First-principles data

* ordered W<sub>0.25</sub>Mo<sub>0.75</sub>SeTe (space group P3m1), +2.25% shear strain between [1-100] and [11-20]: rVV10 (remark: without LO-TO splitting) highest Γ-point phonon frequency 317 cm^-1